Calculated properties

At the strained cells' stresses (r2SCAN+rVV10) level, SSe11 [P2, no. 3] (temperature: 600, bands: hse06, carriers: holes, doping: 19) shows a longitudinal modulus CL as entered in AMSET of 35 GPa.
According to strained cells' stresses (r2SCAN), Ag2AuP6Sn5 [I-42m, no. 121] (temperature: 900, bands: hse06, carriers: electrons, doping: 19) has a longitudinal modulus CL as entered in AMSET of 102 GPa.
According to strained cells' stresses (r2SCAN+rVV10), Ca6N2PbSe [Fm-3m, no. 225] (temperature: 600, bands: hse06, carriers: holes, doping: 19) has a longitudinal modulus CL as entered in AMSET of 132 GPa.
According to strained cells' stresses (r2SCAN), AgScTe2 [C2/m, no. 12] has a longitudinal modulus CL as entered in AMSET of 66 GPa.
According to strained cells' stresses (r2SCAN+rVV10), BiRhSe [P2_13, no. 198] (temperature: 600, carriers: electrons, doping: 19) has a longitudinal modulus CL as entered in AMSET of 203 GPa.
According to strained cells' stresses (r2SCAN), CuHfS3Tl [Cmcm, no. 63] (temperature: 900, bands: hse06, carriers: holes, doping: 19) has a longitudinal modulus CL as entered in AMSET of 87 GPa.
At the strained cells' stresses (r2SCAN) level, BiLiSr [Pnma, no. 62] (temperature: 600, bands: hse06, carriers: electrons, doping: 19) shows a longitudinal modulus CL as entered in AMSET of 65 GPa.
According to strained cells' stresses (r2SCAN+rVV10), As2Te3 [P2_1/c, no. 14] (temperature: 300, bands: hse06, carriers: holes, doping: 19) has a longitudinal modulus CL as entered in AMSET of 31 GPa.
At the strained cells' stresses (r2SCAN+rVV10) level, rhombohedral Bi2Te3 (temperature: 300, bands: hse06, carriers: electrons, doping: 19) shows a longitudinal modulus CL as entered in AMSET of 54 GPa.
According to strained cells' stresses (r2SCAN), AlGaRb2Sn4 [P2_1, no. 4] (temperature: 900, bands: hse06, carriers: holes, doping: 19) has a longitudinal modulus CL as entered in AMSET of 73 GPa.
At the strained cells' stresses (r2SCAN+rVV10) level, Au6P12Si3Sn7 [R3, no. 146] (temperature: 600, bands: hse06, carriers: holes, doping: 19) shows a longitudinal modulus CL as entered in AMSET of 122 GPa.
According to strained cells' stresses (r2SCAN), AgLuMgTe3 [R3m, no. 160] (temperature: 600, bands: hse06, carriers: electrons, doping: 19) has a longitudinal modulus CL as entered in AMSET of 63 GPa.